Compound; Space group; Theory; Computed band gap [eV]
LaAcPa₂O₈; I4̄m2; HSE06; 4.28